compound; symmetry; method; result
monoclinic Cm(NO3)(SO4)·3H2O; P2_1/m; r²SCAN+rVV10; hole effective mass along the b axis 12 m₀
tetragonal CaSc4Zn5; P4/mmm; DFT (r2SCAN); calculated electronic band gap 0.0 eV
monoclinic CrNi6Rh2; C2/m; DFT (r2SCAN); "Cr 3d orbital occupancy per atom 5.0; occupied Cr 3d band center relative to the Fermi level -2.55 eV; Ni 3d orbital occupancy per atom 8.8; occupied Ni 3d band center relative to the Fermi level -2.25 eV; Rh 4d orbital occupancy per atom 8.4; occupied Rh 4d band center relative to the Fermi level -3.25 eV"
monoclinic Sc5S2; C2/c; DFT (r2SCAN); "free-carrier plasma frequency 1.69 eV; RMS Fermi velocity 1.62 ×10⁵ m/s; product of electrical resistivity ρ and carrier mean free path λ 30.5 ×10⁻¹⁶ Ω m²; lowest plasma frequency ω_p 1.28 eV; largest principal plasma frequency 2.25 eV; ρλ product along the best axis 17.9 ×10⁻¹⁶ Ω m²"